Simulation summary

Formula  Symmetry  Case  Theory  Remark  Maximum zone-center phonon frequency (no LO-TO splitting) [1/cm]
Ca2HgO3  R-3m, no. 166  -  PBEsol  without LO-TO splitting  677
ordered Ga0.75Al0.25P0.25As0.75  Amm2, no. 38  (001) in-plane biaxial strain of +1.5%  HSE06  without LO-TO splitting  373
B3PAsSb  P3m1  -  N12  without LO-TO splitting  774
Pb2MgSnTe4  R3m, no. 160  (11-20) in-plane biaxial strain of +2%  PBEsol  without LO-TO splitting  198
Ba2CuNiO4  C2/m, no. 12  (001) in-plane biaxial strain of -3%  HSE06  without LO-TO splitting  599
Li2RaGeSe4  I-42m, no. 121  (001) in-plane biaxial strain of +0.8%  HSE06  without LO-TO splitting  289
SrAgSi  P6_3/mmc, no. 194  -  PET-MAD-S 1.6 (machine-learned potential)  without LO-TO splitting  269
La2CoGe  R3m, no. 160  -  PET-OMat-S (machine-learned potential)  without LO-TO splitting  237
HfTi4Mn  C2/m  -1.2% biaxial strain in the (001) plane  r²SCAN  without LO-TO splitting  307
ordered MgSiP1.5Sb0.5  C2, no. 5  -  r²SCAN  without LO-TO splitting  468
Ni4SnSiO8  F-43m  at 2 GPa  SevenNet-l3i5 (machine-learned potential)  without LO-TO splitting  782
MgIr2Ga  P4/mmm  +1.5% biaxial strain in the (100) plane, other dimensions held  PET-OMAD-S (machine-learned potential)  without LO-TO splitting  344
LiTlMoF6  P312, no. 149  -  r²SCAN  without LO-TO splitting  590
TaNi5  Cmmm, no. 65  -  EAM (force field)  without LO-TO splitting  302
ordered Ca2MgSb1.5As0.5  Cm, no. 8  in the unit cell of Sr4Mg2Sb3As  PBEsol  without LO-TO splitting  240
Lu4Se5S  P-1  on the lattice of Y4Se5S  PBEsol  without LO-TO splitting  247
Bi2OSe2  C2/m, no. 12  -  r²SCAN+D3(BJ)  without LO-TO splitting  557
LaNiO3  Imma, no. 74  sheared by +0.75% between the [010] and [001] axes  r²SCAN  without LO-TO splitting  606
TaNb2S6H3  Cm  on the lattice of TaNb2Se6H3  SevenNet-0+D3(BJ) (machine-learned potential)  without LO-TO splitting  1297
K6O2S  P-31m, no. 162  pressure: 1.5 GPa  PBEsol  without LO-TO splitting  318
Ba3Sr3P3ICl2  Cm  -3.6% biaxial strain in the (001) plane, other dimensions held  PET-OMat-S (machine-learned potential)  without LO-TO splitting  261
ordered Ba0.8Ca0.2Te  I4/mmm, no. 139  (110) in-plane biaxial strain of +0.8%  r²SCAN  without LO-TO splitting  160
RbCl2F  P4/mmm, no. 123  +0.5% strain applied along the [100] axis  PBEsol  without LO-TO splitting  442
Sc2ZnIn  P4/mmm, no. 123  -  r²SCAN  without LO-TO splitting  228